Calculated properties

| Crystal | Case | Functional | Remark | net GPC (Rh, 400 °C) [atoms/nm²] |
|---|---|---|---|---|
| ABC-type thermal ALD of Rh on Rh(211) with Rh(EtCp)(chd) (A), O$_{2}$ (B) and H$_{2}$ (C) | doses: 10 Pa for 2 s then 100 Pa for 10 s then 100 Pa for 10 s, with 5 s purges, chd: 1,3-cyclohexadiene | a mean-field microkinetic model on RPBE//rev-vdW-DF2 (worse than guessing on published processes) | this model missed its lab check; every site acts as a step edge in the model; the precursor already loosens a ligand as it lands; the model has no sink for the precursor's carbon, so any that stays limits growth; saturation is unsure, as dense layers rebuild the surface; etching; that may be false, as this functional puts deposition too far uphill; the outcome rests on a by-product's vapour pressure, which is very unsure; etching may be this functional's error | -0.62 |